Computed values

## C₁₈H₁₄Te (No. 15)
r2SCAN+rVV10 shifted to the HSE06 gap results
index of refraction at 589 nm for light polarized 39° from the c-axis: 1.87
index of refraction for b-polarized light (589 nm): 2.04
index of refraction at 49° to the a-axis for a wavelength of 589 nm: 2.11

## ZrNi₄Al₃ (No. 166)
r2SCAN meta-GGA results
interband part of Im ε(ω) at a photon energy of 3 eV: 9.2
interband part of Im ε(ω) at a photon energy of 5 eV: 8.7